First-principles data

Within transition-state theory on HSE06//r2SCAN+rVV10, Ir/ML-MoS$_2$ (single adatom) at 3% biaxial tension (remark: the same calculation in r2SCAN+rVV10 missed its lab check on barriers; the prefactor is assumed, and may be tenfold off) is found to have a per-path rate constant for hopping in the lowest-barrier direction at 25 °C of 81 s⁻¹, a per-path rate constant for hopping in the lowest-barrier direction at 100 °C of 16000 s⁻¹, a per-path rate constant for hopping in the lowest-barrier direction at 250 °C of 6.8e+06 s⁻¹ and a per-path rate constant for hopping in the lowest-barrier direction at 400 °C of 2.1e+08 s⁻¹.